DFT results

HISS gives a regular Si-Si bond with added N near the SiO2/Si(001) interface (model 3) (1.6 Å deep in Si, measured from interface 1) (remark: one site in one model; the defect moves or rebonds away from this site; its rebonding leaves an atom further out short of a bond; the same calculation in HSE06 missed its lab check) a defect level (+1/-1) above EV of silicon of 1.28 eV.

HSE06 predicts that a Si vacancy near the interface of HfO2 on Si(001) (3.0 Å into the Si from interface 2, the lower (001) face of Si against HfO2, at a site bonded to 4 Si) (remark: one site in one model; a nearby site is lower; a lower state of another sort isn't counted; not converged with the cell's size; a broken-symmetry spin state; this method missed its lab check) has a defect level (+1/0) above EV of silicon of 0.27 eV, a trap level depth Ec − Et for the +1/0 transition, relative to Ec of silicon of 0.86 eV, a (+1/0) charge transition level above the VBM of amorphous HfO2 of 3.10 eV and an EC − Et (+1/0, a-HfO2) of 2.45 eV.

TASK predicts that a Si vacancy near the interface of HfO2/SiO2 on Si(110) (6.5 Å into the Si from interface 1, the upper (110) face of Si against SiO2, at a site bonded to 4 Si) (remark: one site in one model; one charge is only metastable; a nearby site is lower; a lower state of another sort isn't counted; a broken-symmetry spin state; the same calculation in HSE06 missed its lab check) has a defect level (+1/0) above EV of silicon of -0.05 eV.

HSE06 gives a Si vacancy near the Si4O5N2/Si(001) interface (site with 4 bonded Si neighbours, 7.7 Å into Si from interface 1) (remark: one site in one model; a nearby site is lower; a lower state of another sort isn't counted; a broken-symmetry spin state; this method missed its lab check) a defect level (+1/0) above EV of silicon of 0.08 eV, a trap level depth Ec − Et for the +1/0 transition, relative to Ec of silicon of 1.05 eV, a (+1/0) charge transition level above the VBM of amorphous Si4O5N2 of 2.60 eV and an EC − Et (+1/0, a-Si4O5N2) of 3.41 eV.

r²SCAN predicts that an N dangling bond (backed by two Si) with O in place of the N near the interface of Si2N2O on Si(001) (depth in a-Si2N2O = 0.4 Å, relative to interface 1) (remark: one site in one model; a metastable level in HSE06; the same calculation in HSE06 missed its lab check) has a defect level (+2/+1) above EV of silicon of 0.26 eV.